Computed values

Crystal, Space group, System, Functional, Result
Ga4Mn3, No. 12, (001)-oriented surface, r²SCAN, work function Φ 4.90 eV
GeMg2MnO6, No. 146, -, r2SCAN+U, formation energy per atom -2.34 eV/atom
zinc-blende CRu, -, -, r²SCAN, formation energy per atom 0.37 eV/atom
As6HgSi3Zn2, No. 5, -, r²SCAN, bulk modulus K 74 GPa
CsN5Y2Zr2, No. 166, (0001)-oriented surface, r²SCAN, work function Φ 1.23 eV
BaCaGe2Ni3, No. 51, (001)-oriented surface, r²SCAN, adsorption energy E_ads of H at the r2SCAN level -1.09 eV; DFT-r2SCAN CO adsorption energy -1.59 eV; r2SCAN adsorption energy of H relative to that of CO 0.50 eV
GeO6Pa2, No. 2, -, r²SCAN, ρ 7.79 g/cc; E_hull (compound itself excluded from the hull) 105 meV/atom; cohesive energy 6.93 eV/atom
Pd3Ti, No. 194, (0001)-oriented surface, DFT-LDA, work function Φ 5.29 eV